{"formula": "orthorhombic BeGeN2", "sg": "Pna21", "case": "temperature: 300, mass of: Be, mass: 72.6", "xc": "Boltzmann equation in r2SCAN, with Be's mass set to 72.6", "κl,avg (300 K, BTE, r2SCAN, mass of one element modified) [W/mK]": 55.43, "maximum directional κL at 300 K from the r2SCAN phonon Boltzmann transport equation with one element's mass modified [W/mK]": 56.42, "lattice thermal conductivity along the least conductive direction at 300 K (BTE, r2SCAN, one element's atomic mass modified) [W/mK]": 53.51, "ratio of maximum to minimum directional lattice thermal conductivity at 300 K from the Boltzmann transport equation with r2SCAN and an altered atomic mass for one element": 1.05, "mean phonon thermal conductivity of the isotopically pure crystal at 300 K from the Boltzmann transport equation in r2SCAN, with the mass of one element altered [W/mK]": 57.77, "mean relative phonon linewidth at 300 K (BTE, r2SCAN, one element's mass changed) [%]": 0.51}
{"formula": "Cu2HgSiSe3S", "sg": "Cm", "xc": "DFT (r2SCAN)", "net magnetic moment μ [μB per atom]": 0.00}
{"formula": "hexagonal Zr8S", "sg": "P63/mcm", "xc": "DFT (r2SCAN)", "formation energy per atom [eV/atom]": -0.20}
{"formula": "orthorhombic Pt2TiO6", "sg": "Pbcn", "case": "temperature: 300", "xc": "Boltzmann equation in r2SCAN+U", "Tr(κph)/3 at 300 K from the phonon Boltzmann equation at the r2SCAN+U level [W/mK]": 27.55, "r2SCAN+U BTE phonon thermal conductivity κph in the direction of poorest heat conduction at 300 K [W/mK]": 21.39, "κL,max/κL,min at 300 K from the r²SCAN+U phonon BTE": 1.54, "mean fractional linewidth ⟨Γ/ω⟩ at T = 300 K from the r2SCAN+U phonon Boltzmann equation [%]": 0.64, "relative contribution of phonon coherences to the lattice thermal conductivity at 300 K (BTE, r2SCAN+U) [%]": 1.87}
{"formula": "Li4C4Bi", "sg": "R-3m", "xc": "DFT (r2SCAN)", "net magnetic moment μ [μB per atom]": 0.00}
{"formula": "In2GaAlP4", "sg": "I-42m", "xc": "DFT (r2SCAN)", "theoretical bandgap energy [eV]": 1.83, "experiment": "Al0.25Ga0.25In0.5P (alloy, F-43m): band gap = 2.25 eV (disordered alloy, at direct-indirect crossover composition)"}
{"formula": "Be2(BO3)F", "sg": "R32", "xc": "DFT (r2SCAN)", "bulk modulus B [GPa]": 132}
{"formula": "trigonal LuCu6Sc2In3O12", "sg": "P-31m", "case": "temperature: 300, grain: 50", "xc": "Boltzmann equation in PET-MAD, on a structure that the potential relaxed and DFT didn't", "mean LTC at 300 K (phonon Boltzmann equation, machine-learned force field) [W/mK]": 10.29, "largest eigenvalue of the κl tensor at 300 K (MLIP + BTE) [W/mK]": 10.77, "LTC in the most thermally resistive direction at 300 K from the phonon Boltzmann equation with MLIP force constants [W/mK]": 9.35, "lattice thermal conductivity anisotropy ratio κ_max/κ_min at 300 K (BTE, machine-learned potential)": 1.15, "orientation-averaged phonon thermal conductivity at 300 K excluding phonon-isotope scattering (BTE with MLIP force constants) [W/mK]": 10.43, "average fractional linewidth Γ/ω at T = 300 K from the phonon BTE with an ML potential [%]": 1.45}
{"formula": "K2CuVSe2S2", "sg": "Fdd2", "xc": "DFT (r2SCAN)", "volume [Å³/atom]": 26.3}
{"formula": "TaNiGe", "sg": "Pnma", "xc": "r2SCAN, Reuss's bound at 300 K", "BR (300 K, r2SCAN) [GPa]": 207.9}
{"formula": "rhombohedral MoCu3Ga3", "sg": "R-3m", "xc": "r2SCAN, from the Fermi surface", "average plasma frequency [eV]": 2.36}
{"formula": "orthorhombic Ti8N7", "sg": "Fmmm", "xc": "DFT (r2SCAN)", "bulk modulus B [GPa]": 263}
{"formula": "orthorhombic MnTiO4", "sg": "Pmc21", "xc": "HSE06, on the structure from r2SCAN+U", "electronic contribution to the dielectric constant": 6.13}
{"formula": "trigonal LiSc2O3", "sg": "P-3m1", "xc": "DFT (r2SCAN)", "shear modulus μ [GPa]": 77, "Young's modulus of elasticity [GPa]": 192}
{"formula": "trigonal InAl2BiSb2", "sg": "P3m1", "xc": "r2SCAN+rVV10", "formation energy per atom [eV/atom]": -0.13}
{"formula": "AgCrVO3F3", "sg": "Pnma", "xc": "r2SCAN+U", "net magnetic moment μ [μB per atom]": 0.00}